hybrid DFT (HSE06) predicts that Gd2ScGaO6 (space group P21/c) has a formation energy of -3.20 eV/atom. DFT (r2SCAN) predicts that trigonal In₅IrSm₃ (space group No. 150) has a bulk modulus of 69 GPa. r²SCAN+rVV10 gives orthorhombic Co₁₂Nd₁₂CsSi₁₂ (space group No. 65) a density of 5.86 g/cm³, an energy above competing phases of 40 meV/atom and a states at Fermi level of 0.24 per eV per atom. DFT (r2SCAN) predicts that Tl3Ga9O2S13 (space group P-6) has a bulk modulus of 39 GPa.